Calculations on the reaction CH2CCH2* → CH2CCH* + H* on Ru(0001) with rev-vdW-DF2 yield a transition-state C–H bond length for the bond being broken of 1.62 Å, a modulus of the imaginary harmonic frequency of the transition structure on a rigid slab of 834 cm⁻¹, a net adsorbate charge at the transition state from Bader analysis of -0.58 e and a change in forward activation energy on including zero-point energy of -0.12 eV.

With ωB97M-V/SMD//B3LYP-D4, we obtain for the aqueous cleavage of the Si-O bond of Si(OH)3-OAl(OH)2(H2O) (a cluster model of a silicate of Al) by H3PO4 (3 further explicit waters, etchant at 1 mol/L, associative path) (remark: this method missed its lab check; includes the metal's uptake of water; the metal may hold too few waters; forms with a further bridge, which can be much lower, were left out) an Eel(reactant complex) − Eel(separated reactants) of -97.7 kJ/mol, an Eel(TS1) − Eel(separated reactants) for Si–O bond formation with 2 H transfers of -30.8 kJ/mol, an electronic energy of adduct IM1 with respect to the separated reactants of -58.5 kJ/mol, an electronic energy ΔE of the second TS (transfer of H) measured from the separated reactants of -37.6 kJ/mol, an electronic energy of the addition intermediate Int2 relative to the separated-reactant asymptote of -47.0 kJ/mol and an electronic energy of the third transition state relative to the separated reactants (Si-O breaks and 2 H transfers) of -21.9 kJ/mol.

With r2SCAN, we obtain for wurtzite GaN alloyed with Zn and Zr at 8.33% and 8.33% of the cation sites, respectively ((0001) film at 0% biaxial strain, one quasi-random Ga40Zn4Zr4N48 cell, single domain) (remark: not checked against measurements) an elastic constant C11 of 324 GPa, an elastic constant C12 of 134 GPa, an elastic constant C13 of 104 GPa, an elastic constant C33 of 331 GPa and an elastic constant C44 of 85 GPa.

Calculations on SiCl4(ads) on Mo3Si(110) with Si termination with r2SCAN+rVV10//rev-vdW-DF2 (remark: the same calculation in rev-vdW-DF2 missed its lab check) yield an adsorption energy, with more negative values meaning stronger binding of -0.47 eV and a formation energy referenced to gas-phase HCl, SiH4 and H2 of -3.80 eV.

Calculations on the Σ7 (41-50)[0001] symmetric tilt grain boundary in hcp Hf with r2SCAN (remark: not checked against measurements; a lower structure may exist; may depend on the cell's size; the boundary is a wide layer) yield a work of separation relative to the crystal's relaxed free surfaces of 3.50 J/m².

With LDA, we obtain for layered hexagonal (held flat) ZnO with Mg on 25% of the cation sites, with the dopants filling whole columns along c (stress-free, Zn36Mg12O48 cell) (remark: not checked against measurements) a lattice constant a of 3.403 Å and a c-axis lattice constant of 4.312 Å.

With r2SCAN, we obtain for interstitial H near the interface of SiO2 on Si(110) (0.0 Å into the Si from interface 2, bonded to 1 O at charge +1, bonded to 1 Si at charge -1) (remark: one site in one model; its depth differs with its charge; the same calculation in HSE06 missed its lab check) a thermodynamic charge-state transition energy (+1/-1) from the top of the silicon valence band of 0.52 eV.

Calculations on a single Mo adatom on Mo(110) with a 3:1 Mo:Pt mixed surface layer with RPBE (remark: not checked against measurements; the added element's arrangement is assumed) yield a ΔE_hop, easy direction of 0.962 eV and a surface exchange barrier of 0.935 eV.

With DD-PBE0, we obtain for fluorine incorporated in place of oxygen in a low-density amorphous InGaZnO4 network (mass density 4.75 g/cm³) (at an O site originally bonded to Ga at 1.83 Å, In at 2.10 Å, In at 2.21 Å, Fermi level at the conduction band minimum, against ½F2 and ½O2) (remark: a learned potential made the glass; not checked against measurements; one site in one model) an E_form, charge state +1 of 0.08 eV.

Calculations on the reactant complex of the gas-phase reaction Zr(N(CH3)2)4 + cyclo[NHSiH2NHSiH2] → Zr(NHSiH2NHSiH2N(CH3)2)(N(CH3)2)3 (singlet; second reactant: a molecular model of a silazane ring of two Si; surface modeled: silicon nitride) with ωB97X-D3(BJ) yield a Zr–N distance (bond broken in the reaction) of 2.34 Å, a MBO of the Zr–N bond that breaks in the reaction of 0.35, a Si–N distance (bond broken in the reaction) of 1.73 Å, a MBO of the Si–N bond that breaks in the reaction of 1.15, a zirconium–nitrogen distance for the bond that the reaction forms of 4.18 Å and a Zr–N Mayer BO (bond made in the reaction) of 0.00.

With LAK + Landauer transport, we obtain for the Σ3 (552)/(112)[1-10] asymmetric tilt grain boundary of CsCl-structured NiAl (remark: the same calculation in r2SCAN missed its lab check on pure metals' clean boundaries; a lower structure may exist) an AR of 0.760 fΩ m², a mean electron reflection probability for incidence from the (552) grain of 44.5 %, a mean electron reflection probability for incidence from the (112) grain of 44.2 % and a Landauer–Büttiker conductance per unit area of 0.5837 ×10¹⁵ S/m².

With HISS, we obtain for Mg on Si's site in diamond cubic Si in Fd-3m (net spin 3 μB at charge +1 and 2 μB at charge 0) (remark: the spin is unsure; such values missed their lab check) an energy released on relaxing charge state +1 from the equilibrium geometry of charge state 0 to its own of 0.17 eV, a dimensionless Huang–Rhys coupling constant S for the defect relaxing in charge state +1 from its charge 0 geometry of 6.3, a ħω_eff, charge state q = +1, along the +1/0 configuration coordinate of 28 meV, an energy released on relaxing charge state 0 from the equilibrium geometry of charge state +1 to its own of 0.18 eV, a dimensionless Huang–Rhys coupling constant S for the defect relaxing in charge state 0 from its charge +1 geometry of 6.0 and a ħω_eff, charge state q = 0, along the +1/0 configuration coordinate of 30 meV.

With HSE06, we obtain for interstitial molecular O2 in amorphous In-Ga-Zn-O with In:Ga:Zn of 1:3:2 (at a site beside a void where it rests at charge 0 as a triplet O2 molecule, with O bonded to no metal, and O bonded to no metal, Fermi level at the conduction band minimum, against O2 gas) (remark: a learned potential made the glass; not checked against measurements, and a related check on crystals missed; without dispersion; one site in one model) an E_form, charge state 0 of 0.83 eV, an E_form, charge state -1 of 0.59 eV and an E_form, charge state -2 of 0.14 eV.

With rev-vdW-DF2, we obtain for the reaction Si2Cl6* → 2 SiCl3* on Si-terminated C54-TiSi2(111) (remark: this method missed its lab check; only an estimate, as no saddle converged) an activation energy from the adsorbed reactant of 0.82 eV and an ETS − E(gas-phase reactant) of 0.33 eV.

With HSE06, we obtain for wurtzite AlN alloyed with Be and Sn at 8.33% and 8.33% of the cation sites, respectively (stress-free, one quasi-random Al40Be4Sn4N48 cell) (remark: the same calculation in r2SCAN+rVV10 missed its lab check) an ordinary component of the high-frequency dielectric tensor, E ⊥ c of 4.36 and an out-of-plane optical dielectric constant (parallel to c) of 4.59.

With r2SCAN, we obtain for an O atom (bonded to 3 Ga; 3.99 Å from the defect) at interstitial H (charge -1; as H on metal; nearest metals Ga at 1.7 Å, Ga at 1.8 Å, Ga at 3.2 Å, Ga at 3.3 Å and Ga at 3.6 Å) in a-Ga-Zn-O (cation ratio Ga:Zn = 2:1) (remark: such values missed their lab check; a learned potential made the glass; usually not the lowest form at this charge; includes a lasting rearrangement of the glass) a ¹⁷O quadrupole coupling constant (C_Q) of 4.31 MHz and an asymmetry ηQ of the quadrupole coupling tensor of 0.29.